Calculated properties

Compound	Symmetry	System	Method	Remark	Result
InBAl6N8	P3m1	-	PET-MAD-S 1.6 (machine-learned potential)	-	volume per atom 10.5 Å³ per atom
Zn2AlGaP2O2	Pc	-	MACE-MPA-0 (machine-learned potential)	-	enthalpy of formation -1.04 eV/atom
yttrium tantalate (YTaO4)	P4/nbm	-	DFT (PBEsol)	-	static dielectric constant 30.7
K4Li4TeSe3	Pm	-	CAM-B3LYP	doubtful: it includes the strain energy of another functional's geometry	mixing enthalpy with respect to Pnma KLiTe and Pnma KLiSe 9.709 meV atom⁻¹
NaInSe2	P-3m1	under biaxial strain of -3% in the (0001) plane	DFT (r2SCAN)	without LO-TO splitting	maximum zone-center phonon frequency (no LO-TO splitting) 225 1/cm
K2HgSnSe4	I-42m	+3% biaxial strain in the (001) plane	DFT (PBEsol)	-	frequency of the lowest Γ-point optical mode (negative values denote imaginary frequencies) 35.88 1/cm
Sr3YO	Pm-3m	-	DFT (PBEsol)	-	volume per atom 30.4 Å³ per atom
HgZnSe2	P3m1	-	vdW-DF3-opt1	-	volume per atom 25.8 Å³ per atom
SrHe2TiF6	Fm-3m	-	DFT (PBEsol)	-	Poisson's ratio (Voigt–Reuss–Hill average) 0.333
Zr3Nb3Ir2	Pmm2	-	OFR2	doubtful: it includes the strain energy of another functional's geometry	enthalpy of formation -0.44 eV/atom
CsLiO	P4/nmm	-	TPSS	doubtful: it relaxed to a cell whose proportions differ from the given one's by over 8%	directional harmonic mean hole mass ⟨1/m_h*⟩⁻¹ 2.416 m_e
AgMn2InTe4	I-42m	under biaxial strain of -1.5% in the (001) plane	mBJ	-	net magnetic moment μ 0.00 μB/atom
Ba3SrAu2O4Cl2	Cm	-	DD-r2SCANH+SOC	-	calculated minimum direct energy gap 4.578 eV
Pd3In	Pmm2	at the lattice parameters of Pd3Ag	hybrid DFT (HSE06)	-	N(E) within ~0.2 eV of E_F 0.379 states/eV per atom; average band velocity magnitude at E_F 6.360 10⁵ m/s
Cu4In3GaO8	P-3m1	-	DFT (PBEsol)	doubtful	directional harmonic mean hole mass ⟨1/m_h*⟩⁻¹ 2.758 m_e
CaLa2AuAl3Ge2	Amm2	-	AM05	-	volume per atom 21.8 Å³ per atom